Crystal & Space group & Case & Functional & Remark & Result & measured \\
\hline
Ru$_{2}$RhPt & P4mm, tetragonal & neutral point defect $\mathrm{Va_{Ru}}$ (next to 4 Rh and 8 Ru), relative to the pure elements, supercell of 32 atoms & SG4 & doubtful: it includes the strain energy of another functional's geometry & defect formation energy 3.18 eV & - \\
Cr$_{4}$Al & - & (110) surface slab, around 9 Å thick, {310} surface in the parent cubic setting, substitutional Mo on the outermost Cr sites & LDA & - & calculated band gap 0.00 eV & - \\
Ti3Al2 & R-3m & V substituting for Ti (next to 6 Al and 8 Ti), 1 in 21 & PBEsol & - & density of states within about 0.4 eV of the Fermi level 0.965 states/eV per atom; spin polarisation near the Fermi level -1.86 %; net spin moment of the cell 5.188 μB; largest spin moment on one atom 0.836 μB & - \\
LaO2 & Amm2 & (010) surface, 5.6 Å film & LDA & - & ionization energy 5.02 eV & - \\
Nb$_{4}$AlSiC$_{2}$ & P$\bar{6}$m2, hexagonal & point defect $\mathrm{In_{Si}}$, 1/4 substitution & vdW-DF2 & doubtful: it includes the strain energy of another functional's geometry & substitution energy 1.40 eV & - \\
MnFe$_{5}$Ni$_{4}$ & Pmmm, orthorhombic & - & HSE06 & doubtful & energy of formation -0.10 eV/atom & - \\
Ba3NF3 & P21/m & (010) surface, 10.0 Å film & PBEsol & - & electron affinity 1.23 eV & - \\
Ca2GaAl & Cmcm & neutral Al vacancy, 32-atom cell & AM05 & - & density of states within about 0.4 eV of the Fermi level 0.616 states/eV per atom & - \\
Ir$_{3}$Co$_{4}$ (11$\bar{2}$0) surface & R$\bar{3}$m, rhombohedral & 6.6 Å thick film & r2SCAN+rVV10 & - & net moment 1.31 μB/atom & - \\
Ca$_{2}$HgBr$_{6}$ & C2/m, monoclinic & neutral point defect $\mathrm{Va_{Br}}$ (next to 1 Ca and 2 Hg), relative to the pure elements, supercell of 27 atoms & rVV10 & - & defect formation energy 2.43 eV & - \\
TlHfS2F & P21/m & (100) surface, 15.0 Å film & HISS+SOC & doubtful: it includes the strain energy of another functional's geometry & surface energy 0.12 J/m2 & - \\
Hf$_{2}$Te$_{3}$ & R$\bar{3}$, rhombohedral & neutral point defect $\mathrm{N_{i}}$, 30 atoms/cell & r2SCAN+D3(BJ) & - & density of states within about 0.4 eV of the Fermi level 0.405 states/eV per atom & - \\
TiMoGe4 & C2/m & - & r2SCAN & - & lattice constant a 8.993 Å; lattice constant b 3.309 Å; lattice constant c 6.721 Å & - \\
copper(II) tantalate (CuTa$_{2}$O$_{6}$) & P$\bar{1}$, triclinic & (001) slab, 17.8 Å thick film & HSE12s & not the ground state & calculated band gap 4.98 eV & bulk CuTa2O6 (phase not stated): band gap = 2.4 eV \\
niobium mononitride (NbN) & I4$_{1}$md, tetragonal & (110) slab, 6.1 Å thick film & PBEsol & - & electron affinity 2.85 eV & - \\
In$_{3}$S$_{4}$ & I4$_{1}$/amd, tetragonal & point defect $\mathrm{W_{In}}$ (6-fold site), 1/12 substitution & N12 & doubtful: it includes the strain energy of another functional's geometry & substitution energy 0.33 eV & - \\
Cd$_{3}$HgSe$_{2}$Te$_{2}$ & Pm, monoclinic & neutral point defect $\mathrm{Hg_{Cd}}$ (site 3 of 3), relative to the pure elements, supercell of 32 atoms & HSE06 & doubtful: it includes the strain energy of another functional's geometry & defect formation energy 0.69 eV & - \\
TiCo2Al2 & I4/mmm & - & AM05 & - & density of states within about 0.4 eV of the Fermi level 0.954 states/eV per atom; spin polarisation near the Fermi level -29.93 %; largest spin moment on one atom 1.272 μB & - \\
LaNiSiN & P4/nmm & (100) surface, 5.7 Å film & HSE06 & - & work function 2.90 eV & - \\
NbNi$_{4}$ (001) surface & Imma, orthorhombic & 6.1 Å thick film & r2SCAN & - & mean distance to the nearest neighbour 2.430 Å; distance between the film's outermost nuclei 4.734 Å; shortest distance between two atoms 2.368 Å & - \\
Ag$_{5}$Al$_{3}$ & P$\bar{4}$m2, tetragonal & point defect $\mathrm{Si_{Al}}$ (next to 8 Ag and 4 Al), 1/12 substitution & r2SCAN & - & lattice constant a 3.989 Å; lattice constant c 8.234 Å; mean distance from the doped site to its 12 nearest neighbours 2.842 Å; change in volume per atom 0.089 % & - \\
InGaB2P4 & Amm2 & Pb substituting for In, 1 in 4 & r2SCAN & - & substitution energy 2.11 eV & - \\
ScRh$_{2}$Ni & P4/mmm, tetragonal & point defect $\mathrm{Pt_{Ni}}$, 1/8 substitution & SevenNet-l3i5 (machine-learned potential) & - & substitution energy -0.75 eV & - \\
KAsF6 & R-3m & (11-20) surface, 7.5 Å film & HSE06 & - & ionization energy 11.34 eV & - \\
scheelite lanthanum niobate & - & point defect $\mathrm{Zn_{Nb}}$, 1/10 substitution & r2SCAN & - & net spin moment of the cell 3 μB; largest spin moment on one atom 0.541 μB & - \\
InAl$_{2}$P$_{3}$ & R3, rhombohedral & point defect $\mathrm{Pb_{Al}}$ (site 1 of 2), 1/16 substitution & LDA & doubtful: it includes the strain energy of another functional's geometry & substitution energy 2.61 eV & - \\
Ti$_{3}$Ru (110) surface & Fm$\bar{3}$m, cubic & 8.8 Å thick film & PBEsol+DMFT & - & largest lasting moment of a d shell in the paramagnet 0.823 μB; largest instantaneous moment of a d shell 1.847 μB; mass enhancement of the quasiparticles 1.425 & - \\
Hf$_{3}$Ti$_{2}$NbCoSb$_{2}$ & Amm2, orthorhombic & - & r2SCAN & - & density of states within about 0.4 eV of the Fermi level 0.672 states/eV per atom; shear modulus (Hill average) 75.84 GPa; Young's modulus (Hill average) 192.6 GPa; energy of mixing from Hf3Ti3CoSb2 and Hf3Nb3CoSb2 in the P-62m structure -4.443 meV/atom; Poisson's ratio (Hill average) 0.270; longitudinal speed of sound in a polycrystal 4.916 km/s & - \\
CaMnIn$_{4}$Se$_{8}$ & R3m, rhombohedral & - & HSE03 & - & largest spin moment on one atom 4.497 μB & - \\
NbWPtAl$_{3}$ & R3m, rhombohedral & - & r2SCAN & - & elastic Debye temperature 473.5 K & - \\
Y$_{5}$N (11$\bar{2}$0) surface & R$\bar{3}$m, rhombohedral & 3.5 Å thick film & PBEsol & - & density of states within about 0.2 eV of the Fermi level 1.741 states/eV per atom & - \\
ruthenium diboride (RuB$_{2}$) & Pmmn, orthorhombic & point defect $\mathrm{Ga_{B}}$, 1/16 substitution & optPBE-vdW & - & substitution energy 2.22 eV & - \\